First-principles data

r²SCAN gives W$_{2}$O$_{2}$Cl$_{3}$F$_{3}$ in Pm, monoclinic (remark: doubtful: it includes the strain energy of another functional's geometry) an energy of mixing from WOF3 and WOCl3 in the Cmcm structure of -55.80 meV/atom.